First-principles data

Formula; Symmetry; Functional; E_f [eV atom⁻¹]; experimental value
TiSi; P6_3/mmc, hexagonal; HSE; -0.54; TiSi (orthorhombic, Pnma): formation enthalpy = -39.2 kcal/mol